Calculated properties

| compound | symmetry | system | theory | remark | result |
|---|---|---|---|---|---|
| ZnAlPSe | R3m, #160 | - | HSE06 | - | V/N 21.7 Å³/atom |
| Al2GeTe | I-42d, #122 | - | HSE06+D3 | - | computed band-gap energy 1.56 eV |
| Ba24MnSn7O40 | I-4, #82 | - | r2SCAN | the magnetic order is undecided | magnetic moment 0.04 Bohr magnetons per atom |
| Cu2ZnGeTe3Se | Cm, #8 | - | r²SCAN+rVV10 | - | computed band-gap energy 0.00 eV |
| Mo3N2 | R-3m, #166 | - | r²SCAN+rVV10 | - | bulk modulus K 346 GPa |
| Bi16FeSn15O56 | C2/m, #12 | - | PBEsol | - | D_calc 8.41 g/cc; E_hull (compound itself excluded from the hull) 17 meV per atom |
| Hf3Zn3N | Fd-3m | interstitial Cl | r2SCAN | with the framework broken | binding energy of a single interstitial Cl atom -0.41 eV |
| Sc2ZnO | R-3m, #166 | (10-17) slab | r2SCAN | - | work function Φ 3.15 eV |